DFT results

We ran DFT-r2SCAN on CoPtSe4 [P2/c] and found that its density of states within about 0.4 eV of the Fermi level is 0.349 states/eV per atom.
We ran r2SCAN+rVV10 on the Sc-Au-In compound Sc2AuIn8 [No. 123] and found that its density of states within about 0.4 eV of the Fermi level is 0.402 states/eV per atom.
When neptunium silicide (NpSi) [No. 11] (biaxially strained by +4.5% in the (100) plane) is calculated with DFT-PBEsol, the density of states within about 0.4 eV of the Fermi level is 2.308 states/eV per atom, the largest spin moment on one atom is 3.324 μB, the energy relative to the unstrained cell is 44.27 meV/atom and the mean in-plane stress, positive in tension is 7.213 GPa.
We ran DFT-PBEsol on indium gallium arsenide (In2GaAs3) [No. 12] (at 4 gigapascals) and found that its density of states within about 0.4 eV of the Fermi level is 0.292 states/eV per atom.
When PdFe15 [Pm-3m] is calculated with DFT-PBEsol, the density of states within about 0.4 eV of the Fermi level is 0.951 states/eV per atom, the spin polarisation near the Fermi level is 13.38 % and the largest spin moment on one atom is 2.401 μB.
When ordered Si3.5Ge0.5C3 [No. 160] is calculated with GFN1-xTB (tight binding), the density of states within about 0.4 eV of the Fermi level is 0.228 states/eV per atom.
When In5GaAs2Sb4 [No. 6] is calculated with OFR2 (remark: doubtful), the density of states within about 0.4 eV of the Fermi level is 0.482 states/eV per atom.
We ran MS0 on Sc5Ge3 [P63/mcm] (remark: doubtful: the average over energy may be far from the value at the Fermi level itself, and can even change the other way) and found that its density of states within about 0.4 eV of the Fermi level is 0.554 states/eV per atom.